Within r2SCAN+U, kotoite-type trinickel diborate is found to have a magnetic moment per atom of 0.0 μ_B/atom.
Cs2MnPdBr6 (Fm-3m) was studied in r2SCAN+U+rVV10, where its magnetic moment per atom equals 0.3 μ_B/atom.
Cr3B7O13F (F-43c) was studied in r2SCAN+U, where its magnetic moment per atom equals 0.0 μ_B/atom.
Within r2SCAN+rVV10, La12Mn3Al4Se28 (P1) is found to have a magnetic moment per atom of 0.1 μ_B/atom.